Simulation summary

Within r²SCAN, an O atom (bonded to 2 In and 1 Ga; 3.02 Å from the defect) at an O vacancy holding two H (charge +2; as one H on metal and a hydroxyl; the missing O was bonded to 2 In and 1 Zn; nearest metals In at 2.1 Å, Zn at 2.1 Å, In at 2.2 Å, Ga at 2.9 Å and Zn at 3.4 Å) in non-crystalline InGaZnO4 formed by cooling at 3 kelvin per picosecond (remark: not checked against measurements; a learned potential made the glass; without the cell's charged background, about 0.2 eV higher per unit of positive charge; with the core hole its sign may differ) is found to have an O 1s binding energy shift in the initial-state approximation, relative to the O mean in the pristine film of 0.05 eV and an initial-state O 1s core-level binding energy shift relative to the same atom in the defect-free structure of 0.46 eV.